Simulation summary

ordered Cd0.5Hg0.5S (space group P-6m2) was studied in rVV10, where its formation energy equals -0.24 eV per atom. Tl2ZnSnS4 (space group C2/m) was studied in DFT (PBE), where its formation energy equals -0.42 eV per atom.